First-principles data

With HSE06+D3(BJ), we obtain for ScSb3Se4TeS (space group Pm, no. 6) an E_form of -0.64 eV atom⁻¹.
With r²SCAN, we obtain for SrS3 (space group Pc) an E_form of -1.23 eV atom⁻¹.
With HSE06, we obtain for Ag2CaPbCl6 (space group R3) (remark: doubtful: it includes the strain energy of another functional's geometry) an E_form of -1.37 eV atom⁻¹.
With r²SCAN, we obtain for Al5N2As2Sb (space group R3m, no. 160) an E_form of -0.41 eV atom⁻¹.
Calculations on IrNiGeSi (space group Pmc21) with SevenNet-0 (machine-learned potential) (remark: doubtful: it relaxed to a cell whose proportions differ from the given one's by over 8%) yield an E_form of -0.47 eV atom⁻¹.
Calculations on W2Ru3Ir3 (space group Amm2, no. 38) with HSE06 yield an E_form of -0.36 eV atom⁻¹.
With r2SCAN+rVV10, we obtain for AgCuHgSiTe4 (space group I-4) an E_form of -0.11 eV atom⁻¹.
With r2SCAN+rVV10, we obtain for IrSb2 (space group Fm-3m, no. 225) an E_form of -0.15 eV atom⁻¹.
With HSE06, we obtain for ScPS (space group P4/nmm, no. 129) an E_form of -1.54 eV atom⁻¹.
Calculations on Pt5Pd3 (space group R-3m, no. 166) with LDA (remark: doubtful: it includes the strain energy of another functional's geometry) yield an E_form of -0.01 eV atom⁻¹.
Calculations on CaAcGaO4 (space group I4mm, no. 107) with MACE-MPA-0 (machine-learned potential) yield an E_form of -2.85 eV atom⁻¹.
With MS-PBEl, we obtain for Fe2Ni3Ag (space group P4/mmm, no. 123) (remark: doubtful: it includes the strain energy of another functional's geometry) an E_form of 0.06 eV atom⁻¹.